Calculated properties

two-step iridium thermal ALD on an Ir(100) substrate with an Ir(hfacac)(CO)2–Si2H6 pulse sequence, doses: 10 Pa for 2 s then 100 Pa for 10 s, with 5 s purges, hfac: hexafluoroacetylacetonate; a mean-field microkinetic model on RPBE//rev-vdW-DF2 (worse than guessing on published processes) (remark: this model missed its lab check; the model has no sink for the precursor's carbon, so any that stays limits growth; no growth of Ir, with solid SiO2 favoured; that may be false, as this functional puts deposition too far uphill); net growth per cycle (GPC) of Ir at 100 °C: 0.00 atoms/nm²